Q: What does r²SCAN give for tetragonal Sr2Ag3Zn5 in P-4m2?
A: The real part of the dielectric constant at a wavelength of 633 nm is -19 and the imaginary relative permittivity (2nk) at 633 nm is 13.

Task: estimate the r²SCAN result for cubic TiIrPdAl in F-43m.
Answer: real part of the dielectric constant at a wavelength of 633 nm 6.6 and imaginary relative permittivity (2nk) at 633 nm 11

Q: What does r²SCAN give for tetragonal Ho5In3 in I4/mcm?
A: The real part of the dielectric constant at a wavelength of 633 nm is -0.44 and the imaginary relative permittivity (2nk) at 633 nm is 15.

Task: estimate the r²SCAN result for tetragonal Ta5AlP2 in I4/mcm.
Answer: real part of the dielectric constant at a wavelength of 633 nm 2.5 and imaginary relative permittivity (2nk) at 633 nm 23

Q: What does r²SCAN give for monoclinic Y4Ga2Sn5 in P2/m?
A: The real part of the dielectric constant at a wavelength of 633 nm is -0.79 and the imaginary relative permittivity (2nk) at 633 nm is 23.

Q: What does r²SCAN give for orthorhombic Ir5Al6 in Immm?
A: The real part of the dielectric constant at a wavelength of 633 nm is 6.1 and the imaginary relative permittivity (2nk) at 633 nm is 20.

Q: What does r²SCAN give for orthorhombic LaNiZn2Al in Imm2?
A: The real part of the dielectric constant at a wavelength of 633 nm is -4.3 and the imaginary relative permittivity (2nk) at 633 nm is 13.

Task: estimate the r²SCAN result for tetragonal Mg5PtAu4 in P4/mmm.
Answer: real part of the dielectric constant at a wavelength of 633 nm -26 and imaginary relative permittivity (2nk) at 633 nm 13

Task: estimate the r²SCAN result for niobium metal (Nb).
Answer: real part of the dielectric constant at a wavelength of 633 nm -1.7 and imaginary relative permittivity (2nk) at 633 nm 18

Q: What does r²SCAN give for tetragonal HfCrAl5 in P4/mmm?
A: The real part of the dielectric constant at a wavelength of 633 nm is 3.2 and the imaginary relative permittivity (2nk) at 633 nm is 18.

Q: What does r²SCAN give for tetragonal V4MnRu3 in P4/mmm?
A: The real part of the dielectric constant at a wavelength of 633 nm is 7.0 and the imaginary relative permittivity (2nk) at 633 nm is 31.

Task: estimate the r²SCAN result for monoclinic La4B2N5 in C2/m.
Answer: real part of the dielectric constant at a wavelength of 633 nm 7.0 and imaginary relative permittivity (2nk) at 633 nm 3.0

Task: estimate the r²SCAN result for cubic LaMgCu4 in F-43m.
Answer: real part of the dielectric constant at a wavelength of 633 nm -9.0 and imaginary relative permittivity (2nk) at 633 nm 17

Task: estimate the r²SCAN result for tetragonal Ti4NbRh3 in P4/mmm.
Answer: real part of the dielectric constant at a wavelength of 633 nm 0.14 and imaginary relative permittivity (2nk) at 633 nm 18

Q: What does r²SCAN give for orthorhombic Nb12PtSn3 in Pmmm?
A: The real part of the dielectric constant at a wavelength of 633 nm is -5.1 and the imaginary relative permittivity (2nk) at 633 nm is 31.

Q: What does r²SCAN give for orthorhombic Hf2Zn3Ga in Fmmm?
A: The real part of the dielectric constant at a wavelength of 633 nm is 3.8 and the imaginary relative permittivity (2nk) at 633 nm is 17.

Q: What does r²SCAN give for tetragonal Ca5Ga in P4/mmm?
A: The real part of the dielectric constant at a wavelength of 633 nm is -8.7 and the imaginary relative permittivity (2nk) at 633 nm is 5.1.

Q: What does r²SCAN give for Heusler TbAg2In?
A: The real part of the dielectric constant at a wavelength of 633 nm is 1.3 and the imaginary relative permittivity (2nk) at 633 nm is 22.

Q: What does r²SCAN give for orthorhombic NbCr2B4 in Immm?
A: The real part of the dielectric constant at a wavelength of 633 nm is 0.02 and the imaginary relative permittivity (2nk) at 633 nm is 21.

Task: estimate the r²SCAN result for Au6InSn in P4/mmm.
Answer: real part of the dielectric constant at a wavelength of 633 nm -17 and imaginary relative permittivity (2nk) at 633 nm 10

Q: What does r2SCAN+rVV10 give for monoclinic Sr2GeSbAs in P2_1/m?
A: The real part of the dielectric constant at a wavelength of 633 nm is 12 and the imaginary relative permittivity (2nk) at 633 nm is 7.2.

Q: What does r²SCAN give for cubic RhPdCuGe in F-43m?
A: The real part of the dielectric constant at a wavelength of 633 nm is -0.27 and the imaginary relative permittivity (2nk) at 633 nm is 16.

Task: estimate the r²SCAN result for tetragonal vanadium disilicide (VSi2) in I4/mmm.
Answer: real part of the dielectric constant at a wavelength of 633 nm 13 and imaginary relative permittivity (2nk) at 633 nm 8.6

Q: What does r²SCAN give for hexagonal Hf3Zr4 in P6_3/m?
A: The real part of the dielectric constant at a wavelength of 633 nm is -1.1 and the imaginary relative permittivity (2nk) at 633 nm is 29.

Q: What does r²SCAN give for tetragonal V5Ru2Rh in I4/mmm?
A: The real part of the dielectric constant at a wavelength of 633 nm is 0.76 and the imaginary relative permittivity (2nk) at 633 nm is 39.

Task: estimate the r²SCAN result for monoclinic Sc8RuAg2 in C2/m.
Answer: real part of the dielectric constant at a wavelength of 633 nm 1.9 and imaginary relative permittivity (2nk) at 633 nm 17

Task: estimate the r²SCAN result for orthorhombic Y6In5Sn in Immm.
Answer: real part of the dielectric constant at a wavelength of 633 nm -4.5 and imaginary relative permittivity (2nk) at 633 nm 24

Task: estimate the r²SCAN result for Pd4Cu5 in I4/mmm.
Answer: real part of the dielectric constant at a wavelength of 633 nm -11 and imaginary relative permittivity (2nk) at 633 nm 16

Task: estimate the r²SCAN result for trigonal EuAs2O6 in P-31m.
Answer: real part of the dielectric constant at a wavelength of 633 nm 2.6 and imaginary relative permittivity (2nk) at 633 nm 0.31

Task: estimate the r2SCAN+rVV10 result for monoclinic Eu2Cd2As3 in C2/m.
Answer: real part of the dielectric constant at a wavelength of 633 nm 12 and imaginary relative permittivity (2nk) at 633 nm 7.7

Task: estimate the r²SCAN result for tetragonal YRh2GaGe in I4mm.
Answer: real part of the dielectric constant at a wavelength of 633 nm -3.5 and imaginary relative permittivity (2nk) at 633 nm 18

Task: estimate the r2SCAN+rVV10 result for orthorhombic Y4InTe2 in Cmcm.
Answer: real part of the dielectric constant at a wavelength of 633 nm 0.75 and imaginary relative permittivity (2nk) at 633 nm 11